Simulation summary

formula, symmetry, case, theory, remark, electron effective mass [mₑ]
triclinic C8H5ClN4, P-1, at 4.5 GPa, r²SCAN+D3(BJ)-ATM, -, 1.18
trigonal Al6Te2Se3S, P3m1, -, r²SCAN+D3(BJ), -, 0.44
hexagonal CrGe2, P6222, -, LAK, doubtful, 2.40
rhombohedral CsBiSSe, R3m, -, r²SCAN+SOC, -, 0.25
tetragonal Ba2Y2O4IBr, P4mm, -, BEEF-vdW, -, 0.62
SBr3, Cm, -, rev-vdW-DF2, doubtful: two programs disagree under rev-vdW-DF2, 1.64
triclinic C18H10Cl2O2S2, P-1, uniaxial [100] strain of -3.6%, TASK, doubtful, 8.47
tetragonal Al7AsSb6, I-4m2, -, mBEEF, -, 0.26
tetragonal InAl4As4Sb, I-4m2, "biaxial ε_∥ = +0.8%, (001) plane", DFT-PBEsol, -, 0.09
monoclinic SrAg2SnS3Se, P2, -, DFT-r2SCAN, -, 0.29
cubic Zr3TiSe8, P-43m, -, DFT-HSE06, doubtful, 0.80
cubic Rb2PdH6, Fm-3m, "biaxial ε_∥ = -0.5%, (001) plane", MGGAC, doubtful, 0.72